{"formula": "Rb2GeSe3", "sg": "C2/m", "case": "(11-1) surface", "xc": "r²SCAN+rVV10", "ionization potential (IP) [eV]": 4.6}
{"formula": "NaGeTe2", "sg": "P-1", "case": "(100) surface", "xc": "r²SCAN+rVV10", "ionization potential (IP) [eV]": 4.0}
{"formula": "Cu3SbS3", "sg": "P212121", "case": "(021) surface", "xc": "r2SCAN meta-GGA", "ionization potential (IP) [eV]": 4.9}
{"formula": "SrCd₃O₄ (strontium cadmium oxide)", "sg": "Cmmm", "case": "(201) slab", "xc": "r2SCAN meta-GGA", "ionization potential (IP) [eV]": 4.5}
{"formula": "Sr₂P₂S₆", "sg": "P2₁/c", "case": "(100) slab", "xc": "r2SCAN meta-GGA", "ionization potential (IP) [eV]": 6.1}
{"formula": "BaZnP2O7", "sg": "P-1", "case": "(010) surface", "xc": "r2SCAN meta-GGA", "ionization potential (IP) [eV]": 7.5}
{"formula": "CaYScO₄ (calcium yttrium scandium oxide)", "sg": "Pnma", "case": "(001) slab", "xc": "r2SCAN meta-GGA", "ionization potential (IP) [eV]": 5.9}
{"formula": "Pb₂V₃O₉ (lead vanadium oxide)", "sg": "Cc", "case": "(010) slab", "xc": "r²SCAN+U", "ionization potential (IP) [eV]": 6.4}